First-principles data

According to BLYP, NaGeCl3 (space group #161) has a calculated band gap of 3.84 eV.

At the LDA level, NbPtGa (space group #216) shows an electron effective mass of 0.11 electron masses.